Calculated properties

At the HSE06@PBE level, the (010) face of Ta2O5 (ditantalum pentoxide) (space group Cmmm, no. 65) (6.6 Å thick layer) shows an ionization potential of 6.9 eV.
According to DFT-PBEsol, neutral antisite W on the Ge sublattice (next to 5 Ge, 3 Mo and 2 W) in Mo2WGe6 (space group C2/m, no. 12) (relative to the pure elements, supercell of 27 atoms) has a ΔEf of 2.4 eV.
According to PBE+D3(BJ), AlGaInSb3 (space group Imm2, no. 44) has a theoretical band gap of 0.3 eV.
At the DFT-r2SCAN level, a neutral Zr-on-Ti antisite in HfZr2TiN4 (space group Pmm2) (32-atom cell, from the pure elements) shows a ΔEf of -0.4 eV.
At the DFT-PBE level, NbTl3S2Se2 (space group Fmm2, no. 42) shows a theoretical band gap of 1.9 eV.
According to DFT-PBE, the (11-20) face of ZnMgO2 (space group R-3m, no. 166) (7.4 Å thick layer) has an ionization potential of 4.3 eV.
At the PET-OMAD-S (machine-learned potential) level, TaP (tantalum monophosphide) (space group P-6m2, no. 187) shows a C44 of 191.0 GPa.
At the PET-MAD-S 1.6 (machine-learned potential) level, the (0001) face of hexagonal niobium disilicide (10.9 Å thick layer) shows a surface energy of 2.3 J/m^2.
According to DFT-PBE, ZnGeO3 (zinc metagermanate) (space group C2/c, no. 15) has a theoretical band gap of 2.2 eV.
According to DFT-PBE, the (010) face of SiC (carborundum) (space group Cm, no. 8) (8.4 Å thick layer) has an average nearest-neighbour interatomic distance of 1.722 Å, a slab thickness d between the centres of the outermost atoms of 7.687 Å and a shortest interatomic distance of 1.400 Å.
According to DFT-PBE, N replacing C (site 4 of 6) in WSi2C3 (space group P3m1, no. 156) (substituted fraction x = 1/24) has a lattice parameter along the a axis of 3.095 Å, a lattice constant c of 16.36 Å, an average nearest-neighbor distance at the 4-coordinate dopant site of 1.928 Å and a change in average atomic volume of -0.480 %.
According to DFT-PBEsol, the (11-20) surface of GaAlAs2 (space group P3m1) (6.0 Å film) has an electron affinity of 4.6 eV.
According to DFT-PBEsol, Ga substituting for Si in willemite-II Si3N4 (space group I-43d) (1 in 12) has a lattice parameter along the a axis of 6.501 Å, an average nearest-neighbor distance at the 4-coordinate dopant site of 1.900 Å and a change in average atomic volume of 2.083 %.
At the DFT-PBEsol level, the (110) face of SiSn (space group F-43m, no. 216) (H-terminated 8.5 Å slab) shows a surface formation energy with respect to the bulk and H2 molecules of 0.314 J/m^2.
According to DFT-r2SCAN, Sn3Fe8Ti4C (space group Pm-3m, no. 221) has an enthalpy of formation of 0.2 eV atom⁻¹.
According to DFT-PBE, Na2Li4CdCl8 (space group I4/mmm) (remark: doubtful: the cell and its end members may not have kept one structure) has a ΔH_mix relative to Na6CdCl8 (Fm-3m) and Li6CdCl8 (Fm-3m) of 22.93 meV atom⁻¹.
At the PET-MAD-S 1.6 (machine-learned potential) level, Zn3Hg2S4Se (space group Imm2, no. 44) shows a shear modulus (VRH average) of 21.49 GPa, a VRH Young's modulus of 57.99 GPa, a Hill-averaged Poisson ratio of 0.349, a polycrystalline longitudinal sound velocity of 3.966 km/s, a vt (polycrystal) of 1.908 km/s and a Debye temperature ΘD from the average sound velocity of 225.8 K.
At the HSE06@PBE level, the (001) surface of HfOS (space group P213) (8.4 Å film) shows a theoretical lowest direct bandgap of 3.535 eV.
According to WC, the (001) face of NbTi2N3 (space group I4/mmm, no. 139) (12.8 Å thick layer) (remark: doubtful: it includes the strain energy of another functional's geometry) has a surface energy of 1.6 J/m^2.
According to DFT-PBEsol, InScGeSiO7 (space group P1, no. 1) has an enthalpy of formation of -2.5 eV atom⁻¹.
According to DFT-PBEsol, the (11-20) face of Al2CO (aluminium monoxycarbide) (space group P-6m2, no. 187) (3.5 Å thick layer) has an electron affinity of 3.3 eV.
According to MACE-MPA-0 (machine-learned potential), L12 Ru3Nb (space group Pm-3m, no. 221) has a volume of 15 Å^3/atom.
At the rev-vdW-DF2 level, MoWSe4 (space group Pmmn, no. 59) shows a volume of 21 Å^3/atom.
According to DFT-PBE, a neutral Si-site vacancy (next to 2 Si and 2 Sn) in SnSi3 (space group P-4m2, no. 115) (supercell of 32 atoms) (remark: doubtful) has a net spin magnetization integrated over the cell of 0.485 Bohr magnetons and a highest spin moment of any atom of 0.045 Bohr magnetons.
At the DFT-PBE level, a neutral As interstitial in MgCuAs (space group P4/nmm) (24-atom cell, from the pure elements) shows a ΔEf of 3.0 eV.
According to DFT-PBE, the (0001) surface of CO2 (space group P3221) (7.7 Å film) has an electron affinity of 3.9 eV.
At the rev-vdW-DF2 level, a sheet of 2H-tungsten(IV) telluride (number of layers: 3) shows an electron affinity of 3.9 eV.
According to DFT-PBEsol, ZnCdO2 (space group Cmmm, no. 65) has a volume of 15 Å^3/atom.
According to DFT-r2SCAN, a neutral C-site vacancy in B1 tantalum(IV) carbide (supercell of 32 atoms) has a density of states N(E) averaged over approximately EF ± 0.4 eV of 0.306 states/eV per atom.
In experiments on ZnS (phase not stated), the ionisation energy is 7.6 eV. According to DFT-PBE, the (11-20) face of 15R-zinc monosulfide (3.8 Å thick layer) has an ionization potential of 6.2 eV.
According to DFT-PBEsol, the (11-20) face of AlGa2N3 (space group P3m1, no. 156) (4.7 Å thick layer) has a surface energy of 2.2 J/m^2.
According to PET-MAD-S 1.6+D3(BJ) (machine-learned potential), ZrHfS3Se (space group Pm, no. 6) has a compression modulus of 35 GPa.